1. Ba2SrCaTi4O12 (I4/mmm), +1% biaxial strain in the (110) plane: r2SCAN+rVV10 strain energy 2.671 meV per atom, direction-averaged in-plane stress σ_ip (positive for tension) 3.465 GPa
2. Cd2Zn3S4Se (R3m), -3.6% biaxial strain in the (0001) plane, other dimensions held: Stillinger-Weber (force field) strain energy 34.39 meV per atom, direction-averaged in-plane stress σ_ip (positive for tension) -7.259 GPa
3. Mn3Fe3Sn2 (P-6m2), +1.5% biaxial strain in the (0001) plane: MACE-MPA-0 (machine-learned potential) strain energy 3.759 meV per atom, direction-averaged in-plane stress σ_ip (positive for tension) 2.678 GPa
4. WS2 (P63/mmc), -1.2% biaxial strain in the (0001) plane: PBE+D3(BJ) strain energy 5.128 meV per atom, direction-averaged in-plane stress σ_ip (positive for tension) -3.815 GPa
5. LuPdIn (P-62m), +2% biaxial strain in the (0001) plane: r²SCAN (remark: doubtful) strain energy 7.755 meV per atom
6. Cd3SeTe2 (I-4m2), +1.6% biaxial strain in the (001) plane: MACE-MPA-0 (machine-learned potential) strain energy 1.768 meV per atom, direction-averaged in-plane stress σ_ip (positive for tension) 0.506 GPa
7. GeSb2Te4 (R-3m), +1% biaxial strain in the (0001) plane, other dimensions held: MACE-MPA-0 (machine-learned potential) strain energy 1.562 meV per atom, direction-averaged in-plane stress σ_ip (positive for tension) 0.812 GPa
8. 2H-MoTe2, +1.5% uniaxial strain along [11-20]: LDA strain energy 2.065 meV per atom, longitudinal stress in uniaxial tension (+) or compression (−) 1.788 GPa
9. MoReSe3S, isolated sheet, -1.2% uniaxial strain along a shortest lattice vector: PET-MAD-S 1.6 (machine-learned potential) strain energy 0.147 meV per atom, uniaxial stress (tension positive) -0.301 N/m
10. LuIn3 (Pm-3m), -3.6% biaxial strain in the (001) plane, other dimensions held: CHGNet 0.3.0 (machine-learned potential) strain energy 26.24 meV per atom, direction-averaged in-plane stress σ_ip (positive for tension) -5.647 GPa
11. zinc blende SiGe, -2.25% biaxial strain in the (001) plane: GFN1-xTB (tight binding) strain energy 8.926 meV per atom, direction-averaged in-plane stress σ_ip (positive for tension) -2.801 GPa
12. NiCrO4 (Cmcm), +1.6% biaxial strain in the (001) plane, other dimensions held: MACE-MPA-0 (machine-learned potential) strain energy 3.838 meV per atom, direction-averaged in-plane stress σ_ip (positive for tension) 3.065 GPa